Simulation summary

At the DFT-r2SCAN level, BiPd2Te3 [P-3m1] shows a K0 of 55 GPa.
As measured, WSi2 (I4/mmm) has a bulk modulus of 222 GPa. According to r²SCAN+rVV10, hexagonal WSi2 [P6222] has a K0 of 241 GPa.
According to DFT-r2SCAN, RuMn3Ta2 [P63/mmc] has a K0 of 177 GPa.
At the r²SCAN+rVV10 level, Tb2SnS5 [Pbam] shows a K0 of 89 GPa.